DFT results

amorphous HfO2 surface with 6.7 F atoms per nm², (cyclopentadienyl)tris(dimethylamido)hafnium adsorbed, lateral cell area: 1.19 nm²
functional: ωB97M-V//r2SCAN+rVV10
remark: not checked against measurements; one patch of a glass that a learned potential made; the slab has a lower form
molecular adsorption energy, E(surface + molecule) − E(surface) − E(molecule): -2.56 eV

bare TiN(100), reaction [C5H7O2]* + Mo(C6H6)2 → [C5H7O2]Mo(C6H6)* + C6H6 at a full inhibitor layer of acetylacetone (enol) (bound by Hacac → C5H7O2* + ½ H2; 3.4 per nm²), less one molecule per cell,, 1.78 nm² cell, gas at 10 Pa
functional: transition-state theory on r2SCAN+rVV10
remark: not checked against measurements; the top may be a constrained point on the way into the layer; with estimated vibrations
log10 k_r (reverse reaction, k_r in s⁻¹) at 250 °C: 7.5